Computed values

IrAsS (#29) / r²SCAN / modulus of elasticity in shear 123 GPa / elastic modulus 300 GPa
BaTiO3 (Amm2), (011) surface / r²SCAN (remark: may be polar) / surface energy γ 1.20 J m⁻²
Cu2SiS3 (P21/c), (001) surface / r²SCAN / E$_{vac}$ − E$_{VBM}$ 4.94 eV
CaSn4Te5 (R-3m) / r2SCAN+rVV10 / average volume per atom 32.0 Å3/atom
Ta$_{5}$N$_{6}$ (#193) / r2SCAN, quasi-harmonic to first order / mean linear thermal expansion coefficient at 300 K from r2SCAN 5.6 ppm/°C / r²SCAN mean coefficient of linear thermal expansion (CLTE) between 300 and 1000 K 6.77 ppm/°C / average Grüneisen parameter at 300 K (r2SCAN) 1.83 / α$_{V}$ B$_{T}$ (300 K, r²SCAN) 5.11 MPa/K
ZrSnGe (Cmcm) / r²SCAN / average volume per atom 21.0 Å3/atom
LiMgPtGe (#216), wavelength: 633, thickness: 10 / GGA-PBEsol / a* value -4 / b* color value (+ yellow, − blue) -19 / C*$_{ab}$ 19 / total solar absorptance of a smooth, flat surface 41 % / light transmittance τ$_{v}$ of a layer of thickness 10 nm under daylight illumination 57 % / width of the energy window where the principal components of Re ε differ in sign 0.00 eV
LaMoO$_{3}$ (#62), temperature: 300 / Boltzmann equation in r2SCAN+U / average frequency-normalised phonon broadening at 300 K from r2SCAN+U Boltzmann transport calculations 2.20 % / coherence fraction κ$_{C}$/κ$_{L}$ at 300 K (r2SCAN+U, BTE) 7.00 %
Sc$_{3}$ZrCu$_{2}$ (#227) / r2SCAN+rVV10 / average volume per atom 19.2 Å3/atom
Sc$_{3}$MgO (#221) / r²SCAN / formation energy per atom -1.32 eV/atom
Ti$_{4}$CN (#74) / r²SCAN / modulus of elasticity in shear 57 GPa / elastic modulus 154 GPa
Zr$_{2}$Be$_{2}$Tl (#127), (110) surface / r²SCAN / surface energy γ 1.95 J m⁻²
Hf2Pt3 (Cmcm) / r2SCAN+rVV10 / average interband ε$_{2}$ from 800 to 2500 nm 22.8 / average 700–1350 nm optical absorption per particle volume for a small spherical nanoparticle in water 8.9 μm² per μm³ / average 400–700 nm optical absorption per particle volume for a small spherical nanoparticle in water 11.8 μm² per μm³
Rh$_{3}$Bi$_{2}$S$_{2}$ (#12) / r2SCAN+rVV10 / unscreened plasma frequency along a 2.95 eV / unscreened plasma frequency along b 2.53 eV / c-axis plasma frequency 2.36 eV / highest Drude plasma frequency along any direction 2.96 eV
SrMg3GeN4 (Cm) / r2SCANh, of the electrons alone, at long wavelengths / birefringence Δn 0.031 / index of refraction (n) 2.225
Zr3S (Cmcm), wavelength: 633, thickness: 10 / GGA-PBEsol / lowest plasma energy E$_{p}$ over electric-field directions 2.35 eV / plasma frequency anisotropy ω$_{p}$,mid/ω$_{p}$,max along the principal axes 0.97 / optical reflectivity at a wavelength of 633 nm 59 % / −ε$_{1}$/ε$_{2}$ at 633 nm 0.11 / lightness L* 80 / a* value 1